Computed values

Task: estimate the r2SCAN-D4//rev-vdW-DF2 result for gaseous TiC8Cl3H17N2 in the saturated vapor over solid Ti2(iPr-amd)2Cl6 (molecular crystal, space group P21/c, 2 formula units per primitive cell) (remark: the same calculation in rev-vdW-DF2 missed its lab check on differences between like compounds; melting and decomposition are ignored; this method overstates metal-organics' vapor pressures, on average over tenfold).
Answer: mole fraction at the temperature giving a vapor pressure of 1 Torr 1

Task: estimate the r2SCAN-D4//rev-vdW-DF2 result for gaseous Hf2(C6H15NSi)2(NMe2)4 in the saturated vapor over solid Hf2(C6H15NSi)2(NMe2)4 (C6H15NSi has SMILES CC[Si]([N-2])(CC)CC) (molecular crystal, space group P21/c, 2 formula units per primitive cell, hypothetical packing copied from the Ti analogue) (remark: the same calculation in rev-vdW-DF2 missed its lab check on differences between like compounds; melting and decomposition are ignored; this method overstates metal-organics' vapor pressures, on average over tenfold).
Answer: mole fraction at the temperature giving a vapor pressure of 1 Torr 1

Task: estimate the rev-vdW-DF2 result for gaseous MgC17H33NO3 in the saturated vapor over solid Mg2(thd)2(dmamp)2 (molecular crystal, space group P-1, 1 formula unit per primitive cell) (remark: this method missed its lab check on differences between like compounds; melting and decomposition are ignored; this method overstates metal-organics' vapor pressures, on average over tenfold; a very soft mode may overstate the entropy and pressure; this functional's sublimation energies depend on the pseudopotentials).
Answer: mole fraction at the temperature giving a vapor pressure of 1 Torr 1.3e-06

Q: What does r2SCAN+rVV10//rev-vdW-DF2 give for gaseous Mn2(C7H12N3)2(C5H5)2 in the saturated vapor over solid Mn2(C7H12N3)2(C5H5)2 (C7H12N3 has SMILES C1CN=C2[N-]CCCN2C1) (molecular crystal, space group P-1, 1 formula unit per primitive cell) (remark: the same calculation in rev-vdW-DF2 missed its lab check on differences between like compounds; melting and decomposition are ignored; the crystal's bond lengths may be wrong, to judge by measurements; a very soft mode may overstate the entropy and pressure)?
A: The mole fraction at the temperature giving a vapor pressure of 1 Torr is 0.63.